formula  symmetry  method  V/N [Å³ per atom]
ordered Sn0.5Ge0.5Se0.5Te0.5  R3m  PBE  28.3